First-principles data

Task: estimate the HSE06 on r²SCAN geometries result for an O atom (bonded to 2 In and 1 Ga; 2.75 Å from the defect) at interstitial H (charge -1; as H on metal; nearest metals Ga at 1.7 Å, In at 2.0 Å, In at 2.7 Å, Ga at 3.1 Å and Ga at 3.1 Å) in amorphous phase of InGaZnO$_4$ (270 K/ps quench) (remark: such values missed their lab check; a learned potential made the glass; usually not the lowest form at this charge).
Answer: quadrupole coupling C_Q of ¹⁷O 5.06 MHz